LDA predicts that CSe2 [Pa-3] has a CBM effective mass of 1.38 m_0.
MS1 predicts that C<sub>4</sub>H<sub>5</sub>NO<sub>3</sub> [P2<sub>1</sub>2<sub>1</sub>2<sub>1</sub>, no. 19] (under 4 GPa) (remark: doubtful) has a CBM effective mass of 5.61 m_0.